Simulation summary

At the r²SCAN-D4//rev-vdW-DF2 level, solid Zr(C14H25N2)2(NMe2)2 (C14H25N2 has SMILES CC(=NC1CCCCC1)[N-]C1CCCCC1) (molecular crystal, space group P21/c, 4 formula units per primitive cell) (remark: the same calculation in rev-vdW-DF2 missed its lab check on differences between like compounds) shows a static-lattice sublimation energy of 155.2 kJ mol⁻¹, a Δ<sub>sub</sub>H at 298 K (approximated by static Δ<sub>sub</sub>E − 2RT) of 150.2 kJ mol⁻¹ and a ΔE<sub>disp</sub> (D4 part of the static sublimation energy) of 116.2 kJ mol⁻¹.

At the PBE0-D4//rev-vdW-DF2 level, the sublimation Ga2(OtBu)6(s) → Ga2(OtBu)6(g) (molecular crystal, space group P-1, 1 formula unit per primitive cell, hypothetical packing copied from the In analogue, an ordered model of a disordered crystal) (remark: the same calculation in rev-vdW-DF2 missed its lab check on differences between like compounds) shows a static-lattice sublimation energy of 119.5 kJ mol⁻¹, a heat of sublimation at 298 K of 116.1 kJ mol⁻¹ and a ΔE<sub>disp</sub> (D4 part of the static sublimation energy) of 145.4 kJ mol⁻¹.

At the r²SCAN+rVV10//rev-vdW-DF2 level, solid C8H24O12Si8 (SMILES C[Si]12O[Si]3(C)O[Si]4(C)O[Si](C)(O1)O[Si]1(C)O[Si](C)(O2)O[Si](C)(O3)O[Si](C)(O4)O1) (molecular crystal, space group R-3, 1 formula unit per primitive cell) (remark: the same calculation in rev-vdW-DF2 missed its lab check on differences between like compounds) shows a static-lattice sublimation energy of 154.6 kJ mol⁻¹ and a heat of sublimation at 298 K of 151.9 kJ mol⁻¹.

At the rev-vdW-DF2 level, Zr(C<sub>5</sub>H<sub>5</sub>)<sub>2</sub>Cl<sub>2</sub>(s) (molecular crystal, space group P-1, 4 formula units per primitive cell) (remark: this method missed its lab check on differences between like compounds; this functional's sublimation energies depend on the pseudopotentials) shows a static-lattice sublimation energy of 114.4 kJ mol⁻¹, a heat of sublimation at 298 K of 109.2 kJ mol⁻¹, an energy required to separate the crystal into isolated molecules frozen at their crystal geometry of 117.9 kJ mol⁻¹ and a ΔE<sub>relax</sub> (isolated molecule, crystal geometry → optimized geometry) of -3.5 kJ mol⁻¹.

According to rev-vdW-DF2, solid Zr(C4H14NSi2)(OiPr)(C5H5)2 (C4H14NSi2 has SMILES C[SiH](C)[N-][SiH](C)C) (molecular crystal, space group P21/c, 4 formula units per primitive cell, an ordered model of a disordered crystal) (remark: this method missed its lab check on differences between like compounds; this functional's sublimation energies depend on the pseudopotentials) has a static-lattice sublimation energy of 123.7 kJ mol⁻¹, a Δ<sub>sub</sub>H at 298 K (approximated by static Δ<sub>sub</sub>E − 2RT) of 118.8 kJ mol⁻¹, an energy required to separate the crystal into isolated molecules frozen at their crystal geometry of 127.0 kJ mol⁻¹ and a ΔE<sub>relax</sub> (isolated molecule, crystal geometry → optimized geometry) of -3.3 kJ mol⁻¹.

At the r²SCAN+rVV10//rev-vdW-DF2 level, solid Gd(C5H5)3 (molecules joined by long bonds, space group P21/c, 8 formula units per primitive cell, hypothetical packing copied from the Ho analogue) (remark: the same calculation in rev-vdW-DF2 missed its lab check on differences between like compounds) shows a static-lattice sublimation energy of 145.1 kJ mol⁻¹ and a Δ<sub>sub</sub>H at 298 K (approximated by static Δ<sub>sub</sub>E − 2RT) of 140.2 kJ mol⁻¹.

At the PBE0-D4//rev-vdW-DF2 level, solid Co(C9H15O2)3 (C9H15O2 has SMILES CCCCC(C(C)=O)=C(C)[O-]) (molecular crystal, space group P-1, 2 formula units per primitive cell) (remark: the same calculation in rev-vdW-DF2 missed its lab check on differences between like compounds) shows a static-lattice sublimation energy of 168.9 kJ mol⁻¹, a heat of sublimation at 298 K of 164.4 kJ mol⁻¹ and a ΔE<sub>disp</sub> (D4 part of the static sublimation energy) of 193.4 kJ mol⁻¹.

At the r²SCAN+rVV10//rev-vdW-DF2 level, solid Hf(C13H21)(Me)3 (C13H21 has SMILES CC(C)(C)c1cc[c-](C(C)(C)C)c1) (molecular crystal, space group P21/c, 4 formula units per primitive cell) (remark: the same calculation in rev-vdW-DF2 missed its lab check on differences between like compounds) shows a static-lattice sublimation energy of 102.4 kJ mol⁻¹ and a Δ<sub>sub</sub>H at 298 K (approximated by static Δ<sub>sub</sub>E − 2RT) of 97.4 kJ mol⁻¹.

At the rev-vdW-DF2 level, the sublimation 1/2 Ga2(C2H4S2)2(Me)2(s) → GaC3H7S2(g) (C2H4S2 has SMILES [S-]CC[S-]) (molecular crystal, space group P-1, 1 formula unit per primitive cell) (remark: this method missed its lab check on differences between like compounds; a free molecule has an imaginary mode; this functional's sublimation energies depend on the pseudopotentials) shows a static-lattice sublimation energy of 128.0 kJ mol⁻¹ and a heat of sublimation at 298 K of 122.4 kJ mol⁻¹.

According to rev-vdW-DF2, the sublimation 2 Cu(O2CtBu)(s) → Cu2C10H18O4(g) (chain structure, space group P-1, 10 formula units per primitive cell) (remark: this method missed its lab check on differences between like compounds; this functional's sublimation energies depend on the pseudopotentials) has a static-lattice sublimation energy of 144.9 kJ mol⁻¹ and a Δ<sub>sub</sub>H at 298 K (approximated by static Δ<sub>sub</sub>E − 2RT) of 140.0 kJ mol⁻¹.

According to r²SCAN+rVV10//rev-vdW-DF2, the sublimation In2(C8H18As)2(Et)4(s) → In2(C8H18As)2(Et)4(g) (C8H18As has SMILES CC(C)(C)[As-]C(C)(C)C) (molecular crystal, space group P2/c, 2 formula units per primitive cell) (remark: the same calculation in rev-vdW-DF2 missed its lab check on differences between like compounds) has a static-lattice sublimation energy of 161.3 kJ mol⁻¹ and a Δ<sub>sub</sub>H at 298 K (approximated by static Δ<sub>sub</sub>E − 2RT) of 156.4 kJ mol⁻¹.

At the PBE0-D4//rev-vdW-DF2 level, the sublimation 1/2 Fe2(C4H14NSi2)4(s) → FeC8H28N2Si4(g) (C4H14NSi2 has SMILES C[SiH](C)[N-][SiH](C)C) (molecular crystal, space group P-1, 1 formula unit per primitive cell) (remark: the same calculation in rev-vdW-DF2 missed its lab check on differences between like compounds; the crystal's bond lengths may be wrong, to judge by measurements) shows a static-lattice sublimation energy of 171.1 kJ mol⁻¹ and a Δ<sub>sub</sub>H at 298 K (approximated by static Δ<sub>sub</sub>E − 2RT) of 166.1 kJ mol⁻¹.

At the rev-vdW-DF2 level, solid Ga(CH2tBu)2(acac) (CH2tBu has SMILES CC(C)(C)[CH2-]) (molecular crystal, space group P-1, 2 formula units per primitive cell, hypothetical packing copied from the In analogue) (remark: this method missed its lab check on differences between like compounds; this functional's sublimation energies depend on the pseudopotentials) shows a static-lattice sublimation energy of 108.9 kJ mol⁻¹, a Δ<sub>sub</sub>H at 298 K (approximated by static Δ<sub>sub</sub>E − 2RT) of 103.9 kJ mol⁻¹, an energy required to separate the crystal into isolated molecules frozen at their crystal geometry of 112.0 kJ mol⁻¹ and a ΔE<sub>relax</sub> (isolated molecule, crystal geometry → optimized geometry) of -3.1 kJ mol⁻¹.

At the r²SCAN+rVV10//rev-vdW-DF2 level, the reaction NbOCl<sub>3</sub>(cr) = NbOCl<sub>3</sub>(g) (chain structure, space group P-421m, 4 formula units per primitive cell) (remark: the same calculation in rev-vdW-DF2 missed its lab check on differences between like compounds) shows a static-lattice sublimation energy of 132.0 kJ mol⁻¹ and a heat of sublimation at 298 K of 127.8 kJ mol⁻¹.

At the rev-vdW-DF2 level, the sublimation 1/2 Zn2(C7H12NS2)4(s) → ZnC14H24N2S4(g) (C7H12NS2 has SMILES CC1CCN(C(=S)[S-])CC1) (molecular crystal, space group P-1, 1 formula unit per primitive cell) (remark: this method missed its lab check on differences between like compounds; this functional's sublimation energies depend on the pseudopotentials) shows a static-lattice sublimation energy of 176.0 kJ mol⁻¹ and a Δ<sub>sub</sub>H at 298 K (approximated by static Δ<sub>sub</sub>E − 2RT) of 171.0 kJ mol⁻¹.

At the rev-vdW-DF2 level, solid Mg(C13H25N2)2 (C13H25N2 has SMILES CC(=CC(C)=NC(C)(C)C)[N-]C(C)(C)C) (molecular crystal, space group P21/c, 4 formula units per primitive cell) (remark: this method missed its lab check on differences between like compounds; this functional's sublimation energies depend on the pseudopotentials) shows a static-lattice sublimation energy of 148.6 kJ mol⁻¹, a Δ<sub>sub</sub>H at 298 K (approximated by static Δ<sub>sub</sub>E − 2RT) of 143.6 kJ mol⁻¹, an energy required to separate the crystal into isolated molecules frozen at their crystal geometry of 154.4 kJ mol⁻¹ and a ΔE<sub>relax</sub> (isolated molecule, crystal geometry → optimized geometry) of -5.8 kJ mol⁻¹.